crystal & system & functional & remark & result \\
\hline
the transition state of the gas-phase reaction Ru(C2H5)Cp(CO) + Si(OH)2(OSiH3)2 → RuH(OSi(OH)(OSiH3)2)(C2H5)Cp(CO) & singlet path; second reactant: a molecular model of a geminal silanol; surface modeled: silica & ωB97X-D3(BJ) & - & d(H–O) of the breaking bond 1.40 Å; order of the breaking hydrogen-oxygen bond from Mayer analysis 0.25; Ru···H separation in the nascent bond 1.61 Å; Mayer bond order of the incipient Ru···H bond 0.61; Ru···O separation in the nascent bond 2.15 Å; Mayer bond order of the incipient Ru···O bond 0.39 \\
extra N atom at an interstitial site in an m-ZrO2(010) stack between TiN(001) electrodes, O-enriched by 5.5 per nm² & 0.7 Å from the electrode's outer plane at interface 1, 9.2×10¹³ per cm² & LAK & one site in one model & number of electrons the electrode gains from the defect, from Bader analysis -0.97; net Bader charge of the N atom -1.00 e \\
the gas-phase abstraction TaI5 + CH3 → TaI4 + CH3I & - & transition-state theory with Eckart tunneling on PW6B95-D3(BJ)//ωB97X-D3(BJ) & not checked against measurements; strong spin-orbit coupling is left out & log₁₀ of the rate coefficient in cm³ molecule⁻¹ s⁻¹ at 100 °C in the high-pressure limit -12.4; log₁₀ of the rate coefficient in cm³ molecule⁻¹ s⁻¹ at 200 °C in the high-pressure limit -12.4; log₁₀ of the rate coefficient in cm³ molecule⁻¹ s⁻¹ at 300 °C in the high-pressure limit -12.3; log₁₀ of the rate coefficient in cm³ molecule⁻¹ s⁻¹ at 400 °C in the high-pressure limit -12.3 \\
adsorbed CH2OH on a ruthenium (10-15) surface already covered with 1.8 ethylbenzene molecules per square nanometer & 1.69 nm² cell, PhEt: ethylbenzene & RPBE//rev-vdW-DF2 & the same calculation in rev-vdW-DF2 missed its lab check on clean surfaces & formation energy w.r.t. CH4(g) + H2O(g) + H2(g) 1.47 eV \\
the gas-phase ligand exchange VOCl3 + Si2H6 → VH(O)Cl2 + SiH3SiH2Cl & - & r²SCAN-D4//ωB97X-D3(BJ) & not checked against measurements & heat of reaction ΔH at 298 K 65.0 kJ mol⁻¹ \\
gaseous Hf(NMe2)3(OH) & name: tris(dimethylamido)(hydroxo)hafnium & ωB97M-V//ωB97X-D3(BJ) & - & proportion of N 2p character in the vertically ionised molecular orbital 69 %; proportion of H 1s character in the vertically ionised molecular orbital 18 %; proportion of Hf 5d character in the vertically ionised molecular orbital 7 %; r_rms of the orbital vacated on vertical ionisation 1.6 Å \\
planar-constrained hexagonal h-AlN with 12.5% of the cations replaced by Ca and 12.5% by Hf & stress-free, one quasi-random Al36Ca6Hf6N48 cell & DFT-LDA & not checked against measurements & lattice constant a 3.408 Å; lattice constant c 4.296 Å \\
the reaction Mo(EtCp)2* + O* → Mo(EtCp)* + cyclo[C(CH2CH3)(O)CHCHCHCH]* on Mo(110) & - & optB88-vdW//rev-vdW-DF2 & this method puts whole depositions too far uphill & reaction energy at infinite separation of the adsorbed species 1.64 eV \\
bare tungsten(110) & reaction [C5H4N]* + HfCp2Me2 → Me* + [C5H4N]Hf(C5H5)2Me* (HfCp2Me2 = bis(cyclopentadienyl)dimethylhafnium) at a full inhibitor layer of pyridine (bound by pyridine → C5H4N* + ½ H2; 4.7 per nm²), 1.48 nm² cell, gas at 10 Pa & transition-state theory on optB88-vdW//r²SCAN+rVV10 & not checked against measurements; a higher saddle may lie on the way; from a constrained structure, not a true saddle; with estimated vibrations & Arrhenius activation energy of the reaction from the adsorbed state at 250 °C 2.63 eV; common logarithm of the forward reaction rate coefficient (per second, from the adsorbed state) at 250 °C -15.3; log10 of the reverse rate constant in s⁻¹ at 250 °C 9.1; log10(forward TOF / s⁻¹) at 250 °C, without the back reaction -22.2 \\
bare Cu(111) & reaction SiMe2(C2H4CF3)(NMe2) → SiMe2(C2H4CF3)* + NMe2* (SiMe2(C2H4CF3)(NMe2) = (dimethylamino)dimethyl(3,3,3-trifluoropropyl)silane), 0.88 nm² cell, gas at 10 Pa & transition-state theory on r²SCAN+rVV10 & this method missed its lab check on sticking probabilities; crowded by its periodic images; with estimated vibrations & log10 of the prefactor of the reaction from the adsorbed state in s⁻¹ at 250 °C 13.4; common logarithm of the forward reaction rate coefficient (per second, from the adsorbed state) at 250 °C -3.3 \\
O interstitial in amorphous Ga-Zn-O (Ga:Zn = 1:2) & at a site where it rests at charge 0 as a peroxide ion, with O bonded to Zn at 1.92 Å, Zn at 2.08 Å, and O bonded to Ga at 1.88 Å, Zn at 2.03 Å & HSE06 (relaxed in HSE06) & a learned potential made the glass; not checked against measurements, and a related check on crystals missed; one site in one model & (0/1-) defect level below the bottom of the conduction band 1.21 eV; acceptor ionization energy (0/1-) 1.38 eV \\
TS1 for cleavage of the Si–N bond of Si(OH)3–NHSiF3 (silicon nitride cluster model) by aqueous H3PO4 & 3 further explicit waters, etchant at 1 mol/L, associative path; at this point: Si-O forms & B3LYP-D4/C-PCM & - & Si–N distance to the leaving group 1.730 Å; imaginary frequency magnitude 112 1/cm; interatomic distance r(Si-O) for the developing bond 2.224 Å; ∠(incoming group···central atom–leaving group) 81 degrees \\